With vdW-DF-cx, we obtain for ReSe10Ta4 (Cm) a density of states within about 0.4 eV of the Fermi energy of 0.434 states/eV per atom.

Calculations on O$_{4}$TaTi (P2/c) with DFT-PBEsol yield an atomic volume of 11 Å3/atom.